DFT results

With r²SCAN+rVV10, we obtain for one H2O molecule in amorphous Nb2O5 (at one cell's bottleneck, in a ring of 8 Nb and 8 O atoms, centred 2.13 Å from the nearest atom of the undisturbed glass, closest contact H to O 1.68 Å) (remark: a learned potential made the glass; for the intact gas, which may also react with the glass; the energy may include a settling of the glass; a lower path may be missing) a jump length across the barrier of 2.5 angstrom, a Δr$_{max}$ of the glass atoms (initial to final state of the jump) of 1.1 angstrom, a single-jump E$_{a}$ from the less stable side (coarser settings) of 0.50 eV and a saddle-point energy of that single hop relative to its lower-energy endpoint (lower-precision settings) of 0.52 eV.
With r²SCAN+rVV10, we obtain for one He atom in a-GeSe$_{2}$ (bottleneck geometry for a single cell: centre to nearest atom of the empty glass 2.31 Å, shortest guest–glass separation He···Se 2.67 Å) (remark: a learned potential made the glass) a jump length across the barrier of 4.5 angstrom, a Δr$_{max}$ of the glass atoms (initial to final state of the jump) of 1.9 angstrom, a single-jump E$_{a}$ from the less stable side (coarser settings) of 0.24 eV and a saddle-point energy of that single hop relative to its lower-energy endpoint (lower-precision settings) of 0.45 eV.
With r²SCAN+rVV10, we obtain for one Ar atom in a-MgAl$_{2}$O$_{4}$ (at one cell's bottleneck, in a ring of 4 Al, 1 Mg and 5 O atoms, centred 1.29 Å from the nearest atom of the undisturbed glass, closest contact Ar to Al 2.23 Å) (remark: a learned potential made the glass; bonds of the glass change; a lower path may be missing) a jump length across the barrier of 3.6 angstrom, a Δr$_{max}$ of the glass atoms (initial to final state of the jump) of 1.1 angstrom, a single-jump E$_{a}$ from the less stable side (coarser settings) of 1.04 eV and a saddle-point energy of that single hop relative to its lower-energy endpoint (lower-precision settings) of 2.30 eV.
Calculations on one H2 molecule in a-Y$_{2}$Si$_{2}$O$_{7}$ (at one cell's bottleneck, in a ring of 2 Y, 3 Si and 5 O atoms, centred 1.72 Å from the nearest atom of the undisturbed glass, closest contact H to O 2.18 Å) with r²SCAN+rVV10 (remark: a learned potential made the glass) yield a jump length across the barrier of 4.8 angstrom, a Δr$_{max}$ of the glass atoms (initial to final state of the jump) of 0.2 angstrom, a single-jump E$_{a}$ from the less stable side (coarser settings) of 0.84 eV and a saddle-point energy of that single hop relative to its lower-energy endpoint (lower-precision settings) of 1.20 eV.
With r²SCAN+rVV10, we obtain for one Ne atom in amorphous La2Si2O7 (at one cell's bottleneck, in a ring of 3 La, 2 Si and 5 O atoms, centred 1.39 Å from the nearest atom of the undisturbed glass, closest contact Ne to O 2.40 Å) (remark: a learned potential made the glass; bonds of the glass change; the energy may include a settling of the glass; the top is approximate, as no saddle converged) a jump length across the barrier of 5.2 angstrom, a Δr$_{max}$ of the glass atoms (initial to final state of the jump) of 0.4 angstrom, a single-jump E$_{a}$ from the less stable side (coarser settings) of 0.88 eV and a saddle-point energy of that single hop relative to its lower-energy endpoint (lower-precision settings) of 1.48 eV.
With r²SCAN+rVV10, we obtain for one H2O molecule in a-Na$_{2}$Si$_{2}$O$_{5}$ (at one cell's bottleneck, in a ring of 1 Na, 6 Si and 7 O atoms, centred 1.18 Å from the nearest atom of the undisturbed glass, closest contact H to O 1.43 Å) (remark: a learned potential made the glass; bonds of the glass change; for the intact gas, which may also react with the glass; one of the path's saddles is unconfirmed, so the barrier may be too low; a lower path may be missing) a jump length across the barrier of 2.8 angstrom, a Δr$_{max}$ of the glass atoms (initial to final state of the jump) of 1.5 angstrom, a single-jump E$_{a}$ from the less stable side (coarser settings) of 0.31 eV and a saddle-point energy of that single hop relative to its lower-energy endpoint (lower-precision settings) of 0.75 eV.